Simulation summary

[r²SCAN+rVV10] MoAgAsS (131) surface (Pmn21): E_surf = 1.26 J/m2
[r2SCAN] Ca3YAlTi3O12 (100) surface (P1): E_surf = 1.36 J/m2
[r2SCAN] Al2O3 (Pbcn), (210) surface: E_surf = 1.75 J/m2; vs lab value: Al2O3 (phase not stated): mean surface energy = 0.905 J/m² (polycrystal)
[r²SCAN+rVV10] CsRbCu4F12 (P21), (101) surface (remark: may be polar): E_surf = 0.55 J/m2
[r²SCAN+rVV10] LiFeSe2 (P3m1), (01-12) surface (remark: perhaps lowered by a distortion): E_surf = 0.35 J/m2
[r2SCAN] orthorhombic-I ZrO2 (121) surface (Pbca): E_surf = 1.26 J/m2; vs lab value: ZrO2 (monoclinic, P21/c): mean surface energy = 3.4 J/m² (surface enthalpy, anhydrous surface, averaged over facets, calorimetry on nanoparticles)
[r2SCAN] Mn2Ni2H (001) surface (Cmce): E_surf = 1.86 J/m2
[r2SCAN] AgScS2 (11-20) surface (P3m1): E_surf = 0.63 J/m2
[r2SCAN] Ti2MoFe4Sn (001) surface (P4/mmm): E_surf = 1.72 J/m2
[r2SCAN] W3MnSi8 (111) surface (P4/mmm): E_surf = 2.01 J/m2
[r²SCAN+rVV10] SiO2 (21-31) surface (R-3): E_surf = 0.73 J/m2; vs lab value: SiO2 (amorphous): mean surface energy = 0.27 J/m² (surface enthalpy)
[r2SCAN] Sc3ZrO (11-1) surface (Cm): E_surf = 1.50 J/m2